1. EuYCuSeS2 (Cmcm): r2SCAN shifted to the HSE06 gap calculated absorption onset energy minus bandgap 0.02 eV, optical absorption edge at 10 μm⁻¹ (direct transitions only) 1.62 eV, 589 nm absorption coefficient due to k-conserving transitions 8.6 per μm, ideal solar cell efficiency for a 0.5 μm thick absorber with direct absorption only 31.2 %
2. MnFe4SiB2 (I4/mcm): r2SCAN meta-GGA plasma energy 3.51 eV, rms electron group velocity at EF 3.09 ×10⁵ m/s, interconnect figure of merit ρλ 13.7 ×10⁻¹⁶ Ω m², smallest principal plasma frequency 3.38 eV, maximum plasma frequency 3.58 eV, ρλ product along the best axis 13.5 ×10⁻¹⁶ Ω m²
3. La2PtAu2 (C2/m): r2SCAN meta-GGA elastic tensor component C11 71.4 GPa, elastic tensor component C12 56.1 GPa, elastic tensor component C13 60.4 GPa, elastic tensor component C22 115 GPa, elastic tensor component C23 66.8 GPa, elastic tensor component C33 91.4 GPa
4. Ca3La3Si4 (Amm2): r2SCAN meta-GGA lanthanum 5d occupation number per atom 2.3, barycentre of the filled part of the La 5d band referenced to the Fermi energy -1.52 eV, lanthanum 4f occupation number per atom 0.1, barycentre of the filled part of the La 4f band referenced to the Fermi energy -1.08 eV, silicon 3p occupation number per atom 3.4, barycentre of the filled part of the Si 3p band referenced to the Fermi energy -1.79 eV
5. Ra3Tc2O8 (R-3m): r2SCAN meta-GGA formation energy -2.3 eV/atom
6. LaGeI (P-3m1): r2SCAN+rVV10 5d-projected local density of states at the Fermi level per eV per lanthanum atom 0.57, 4f-projected local density of states at the Fermi level per eV per lanthanum atom 0.13, 4s-projected local density of states at the Fermi level per eV per germanium atom 0.034, 4p-projected local density of states at the Fermi level per eV per germanium atom 0.27, 5p-projected local density of states at the Fermi level per eV per iodine atom 0.047
7. ZrRh2Ag (P4/mmm): r2SCAN meta-GGA unscreened intraband plasma energy 4.26 eV, lowest of the three principal unscreened plasma energies 3.72 eV, first (lowest) plasmon energy 9.54 eV, absorptance averaged over the solar spectrum in the opaque limit 43 %, visible light transmission (VLT) through a 10 nm film 10 %, hyperbolic bandwidth 0.00 eV
8. LaMgRh2Ga2 (P-3m1): r2SCAN meta-GGA average volume of lanthanum atoms by Bader partitioning 23.5 Å³, average volume of magnesium atoms by Bader partitioning 5.5 Å³, average volume of rhodium atoms by Bader partitioning 24.4 Å³, average volume of gallium atoms by Bader partitioning 18.3 Å³
9. BaPtAuBiSb (P21/m): r2SCAN+rVV10 N(EF) 0.33 per eV per atom
10. GdBi3V4O16 (C222): r2SCAN meta-GGA bismuth 6p occupation number per atom 1.1, Bi 6p-band center vs. VBM (occupied states) -4.08 eV, vanadium 3d occupation number per atom 2.9, V 3d-band center vs. VBM (occupied states) -3.30 eV, oxygen 2p occupation number per atom 4.8, O 2p-band center vs. VBM (occupied states) -2.35 eV
11. Cs8H5F3 (R-3m): r2SCAN+rVV10 mean net atomic charge of Cs from Bader analysis 0.81 e, mean net atomic charge of H from Bader analysis -0.76 e, mean net atomic charge of F from Bader analysis -0.89 e
12. Ba6BiSe2At3 (C2/m): r2SCAN+rVV10 ρλ along the worst axis 39.8 ×10⁻¹⁶ Ω m²